DFT results

Calculations on rhombohedral Cl1 Cu2 H1 La4 Pd1 Si3 [R3m] with r²SCAN yield a crystal density of 5.95 g cm⁻³, a formation energy with respect to competing phases of -13 meV per atom, an atomization energy per atom of 4.78 eV atom⁻¹ and a Fermi-level density of states of 0.31 per eV per atom.
Calculations on MgZnAl4O8 [Pmma] with r²SCAN yield a crystal density of 4.10 g cm⁻³, a formation energy with respect to competing phases of -1 meV per atom and an atomization energy per atom of 5.95 eV atom⁻¹.
With r²SCAN, we obtain for AlB2-type TaB2 [P6/mmm] a crystal density of 12.30 g cm⁻³, an atomization energy per atom of 7.46 eV atom⁻¹ and a Fermi-level density of states of 0.315 per eV per atom. In the lab, it shows a density of 12.54 g/cm³ and a cohesive energy of 502.9 kcal/mol (derived from the formation enthalpy).
With r2SCAN+rVV10, we obtain for tetragonal Al3 As6 In4 Li1 Te2 [P-4] a crystal density of 4.84 g cm⁻³, a formation energy with respect to competing phases of 18 meV per atom and an atomization energy per atom of 3.46 eV atom⁻¹.